Within rigid-ion Morse (force field), Ca2SnTiO6 [P4/mmm] is found to have an elastic tensor component C<sub>44</sub> of 96.83 GPa, a ν (Hill average) of 0.251, a longitudinal wave speed c<sub>L</sub> in a polycrystal of 8.004 km/s, an aggregate shear-wave velocity V<sub>S</sub> of 4.612 km/s and a Debye temperature from elastic constants of 662.5 K.
Within WC, a sheet of CoCl2 is found to have a conduction band minimum below the vacuum level of 6.1 eV.
Within GW (G0W0 from PBE), cubic TiPbO<sub>3</sub> is found to have a calculated lowest direct band-gap energy E<sub>dir</sub> of 2.836 eV.
Within DFT-PBEsol, tetragonal TiSnBa<sub>2</sub>O<sub>6</sub> [P4/mmm] (remark: without LO-TO splitting) is found to have a maximum zone-center phonon frequency (no LO-TO splitting) of 674 cm⁻¹.
WTeO6 [Fm-3m] was studied in DFT-PBEsol, where its formation energy per atom equals -1.5 eV per atom.
orthorhombic Cu<sub>2</sub>NbTi [Pmm2] was studied in DFT-PBE, where its N(E) within ~0.2 eV of E<sub>F</sub> equals 0.737 states/eV per atom and its average v<sub>F</sub> equals 3.751 10⁵ m/s.
Within optB88-vdW, MnP-type NiSi [Pnma] (+1.5% shear strain between [010] and [100]) is found to have a N(E) within ~0.2 eV of E<sub>F</sub> of 0.264 states/eV per atom.
Within DFT-PBE, tetragonal RuCuBaAs<sub>2</sub> [I-4m2] (+0.5% biaxial strain in the (001) plane) is found to have an atomic volume of 22 Å³/atom.